Simulation summary

At the optB88-vdW level, ordered In$_{2}$Se$_{1.5}$S$_{1.5}$ [Cm] (remark: doubtful: it includes the strain energy of another functional's geometry) shows an In$_{2}$S$_{3}$–In$_{2}$Se$_{3}$ mixing energy (Cm endmembers as reference) of 6.771 meV/atom.
According to r2SCAN+D3(BJ)-ATM, ordered In$_{2}$Se$_{0.5}$S$_{2.5}$ [Cm] has an In$_{2}$S$_{3}$–In$_{2}$Se$_{3}$ mixing energy (Cm endmembers as reference) of 3.652 meV/atom.